DFT (r2SCAN) gives Li2O3Ti [C2/c] a density of 3.54 g/cm³, an energy above competing phases of 6 meV/atom and a cohesive energy of 5.59 eV/atom. As measured, Li2O3Ti (β, C2/c) has a density of 3.412 g/cm³ (ceramic, biphasic sample, nominal 50 mol% Li2O3Ti in Li4SiO4, XRD Rietveld refinement).
r²SCAN+rVV10 gives Cr2I2SSe [Imm2] a density of 4.95 g/cm³, an energy above competing phases of 43 meV/atom and a cohesive energy of 3.47 eV/atom.
DFT (r2SCAN) predicts that InTi [P4/mmm] has a density of 7.13 g/cm³ and a states at Fermi level of 0.69 per eV per atom.
r²SCAN+rVV10 predicts that K3CuFe2O5 [P1] has a density of 3.45 g/cm³, an energy above competing phases of 67 meV/atom and a cohesive energy of 4.38 eV/atom.